| Crystal | Space group | Method | Calculated VBM–CBM gap [eV] |
|---|---|---|---|
| ScIn2AlN4 | P2/m, No. 10 | HSE06 | 2.10 |
| Al5P4As | Imm2 | HSE06@PBE | 2.13 |